Simulation summary

Q: What does r²SCAN+rVV10 give for the reaction O-H* + SiH2I2 → O-SiH2I* + HI (first ligand exchange) on alpha-cristobalite SiO2 (101) surface, single silanol coverage 4.9 /nm² (surface cell area 1.63 nm²)?
A: The d(Si-O) of the new bond, product is 1.61 Å.